Simulation summary

- MgB₂(10-11) (P6/mmm) on a TiW(100) (Fd-3m) [bcc (100)] substrate: r2SCAN+rVV10 ideal work of separation (W_sep) 3.68 J/m^2, minimum distance across the interface d_min 2.22 Å, Φ(film) − Φ(substrate) -0.26 eV
- CaCN₂(11-20) (R-3m) on an AgInSe₂(101) (I-42d) substrate: r2SCAN+rVV10 ideal work of separation (W_sep) 0.81 J/m^2, minimum distance across the interface d_min 2.25 Å, interface dipole Δ -1.88 eV
- PaN(100) (Fm-3m) on an AlF₃(01-12) (R-3c) substrate: r2SCAN+rVV10 (remark: this method failed a lab check: work of separation) ideal work of separation (W_sep) 0.86 J/m^2
- Ni₂B(101) (I4/mcm) on a BaO(100) (Fm-3m) substrate: r2SCAN+rVV10 (remark: this method failed a lab check: work of separation) ideal work of separation (W_sep) 1.40 J/m^2
- PtSn(10-10) (P6₃/mmc) on a NdPdBi(110) (F-43m) substrate: r2SCAN+rVV10 (remark: this method failed a lab check: work of separation) ideal work of separation (W_sep) 1.51 J/m^2
- Hf₃Ge₂(110) (P4/mbm) on a TaB₂(10-12) (P6/mmm) substrate: r2SCAN+rVV10 ideal work of separation (W_sep) 4.14 J/m^2, minimum distance across the interface d_min 2.04 Å, Φ(film) − Φ(substrate) 0.21 eV
- HfSiS(001) (P4/nmm) on a Gd₂Ti₂O₇(100) (Fd-3m) substrate: r2SCAN+rVV10 (remark: this method failed a lab check: work of separation) ideal work of separation (W_sep) 1.19 J/m^2
- MnSe(100) (Fm-3m) on a BaO(100) (Fm-3m) substrate: r2SCAN+rVV10 ideal work of separation (W_sep) 0.91 J/m^2, minimum distance across the interface d_min 2.01 Å, interface dipole Δ 3.45 eV
- TiN(001)/CaO(001) (rock salt structure) interface: r2SCAN+rVV10 (remark: this method failed a lab check: a work of adhesion's change between two substrates) separation work 0.63 J/m^2, adhesion work (no more than twice the surface energy of the metal) 0.63 J/m^2, contact angle 130 degrees
- TaN(100) (Fm-3m) on a ZrSiSe(001) (P4/nmm) substrate: r2SCAN+rVV10 ideal work of separation (W_sep) 1.39 J/m^2, minimum distance across the interface d_min 2.76 Å, Φ(film) − Φ(substrate) -2.09 eV
- RuAl(110)/LiYF₄(112) (scheelite structure) interface: r2SCAN+rVV10 (remark: this method failed a lab check: a work of adhesion's change between two substrates) separation work 0.51 J/m^2, adhesion work (no more than twice the surface energy of the metal) 0.51 J/m^2, contact angle 144 degrees
- SrBi₂Ta₂O₉(100) (Cmc2₁) on a ZnGeP₂(100) (I-42d) substrate: r2SCAN+rVV10 ideal work of separation (W_sep) 1.53 J/m^2, minimum distance across the interface d_min 1.81 Å, interface dipole Δ 0.67 eV